Calculated properties

BaSrHgP2 (space group Cmc21) by r2SCAN meta-GGA -> lowest Γ-point phonon frequency excluding acoustic modes (imaginary reported as negative) 47.09 cm⁻¹
PbNi2Sn2O7 (space group I4/mmm) by DFT (PBEsol) (remark: not the ground state) -> lowest Γ-point phonon frequency excluding acoustic modes (imaginary reported as negative) -78.62 cm⁻¹
CaZnAl (space group Imma, no. 74) by PET-OMAD-S (machine-learned potential) -> lowest Γ-point phonon frequency excluding acoustic modes (imaginary reported as negative) 104.8 cm⁻¹
ordered In₀.₆Al₀.₄As₀.₂Sb₀.₈ (space group R3m, no. 160), keeping the In₃Ga₂AsSb₄ lattice by r2SCAN meta-GGA -> lowest Γ-point phonon frequency excluding acoustic modes (imaginary reported as negative) 29.33 cm⁻¹
CaZnSn (space group P4/nmm, no. 129) by DFT (PBEsol) -> lowest Γ-point phonon frequency excluding acoustic modes (imaginary reported as negative) 56.66 cm⁻¹, phonon-induced electrical resistivity parallel to the basal plane at 300 K 34.53 μΩ-cm, c-axis electron-phonon resistivity at 300 K 105.7 μΩ-cm, λ 0.320, electron mean free path at 300 K 8.437 nm
RbAlPH (space group P6₃mc, no. 186), +3% biaxial (0001) strain at constant perpendicular cell length by DFT-LDA -> lowest Γ-point phonon frequency excluding acoustic modes (imaginary reported as negative) 62.32 cm⁻¹
Mg2STe (space group P3m1), +1.5% biaxial strain in the (0001) plane by CAM-B3LYP -> lowest Γ-point phonon frequency excluding acoustic modes (imaginary reported as negative) 74.54 cm⁻¹
Ca₅NbO₆ (space group C2/m, no. 12), uniaxial strain ε = -1.2% along [100] by PET-OMat-S (machine-learned potential) -> lowest Γ-point phonon frequency excluding acoustic modes (imaginary reported as negative) 152.4 cm⁻¹
MgV₂S₆ (space group C2/m, no. 12), -3% (001) biaxial strain by r2SCAN meta-GGA -> lowest Γ-point phonon frequency excluding acoustic modes (imaginary reported as negative) 85.93 cm⁻¹
RuCuAl (space group Cmcm, no. 63) by DFT (PBEsol) -> lowest Γ-point phonon frequency excluding acoustic modes (imaginary reported as negative) -58.80 cm⁻¹
MgTiRhGa (space group F-43m, no. 216) by DFT (PBEsol) -> lowest Γ-point phonon frequency excluding acoustic modes (imaginary reported as negative) 168.4 cm⁻¹, average electronic part of the relative permittivity 23.42, orientation-averaged phonon thermal conductivity at 300 K 9.172 W m⁻¹ K⁻¹, average lattice thermal conductivity of the isotopically pure crystal at 300 K 9.270 W m⁻¹ K⁻¹, orientationally averaged refractive index in the long-wavelength limit 4.839, ne − no 0.000
ordered Mg₀.₅Hg₀.₅S (space group Pmc2₁, no. 26) by r2SCAN meta-GGA -> lowest Γ-point phonon frequency excluding acoustic modes (imaginary reported as negative) 24.08 cm⁻¹, orientation-averaged phonon thermal conductivity at 300 K 1.895 W m⁻¹ K⁻¹, average lattice thermal conductivity of the isotopically pure crystal at 300 K 1.923 W m⁻¹ K⁻¹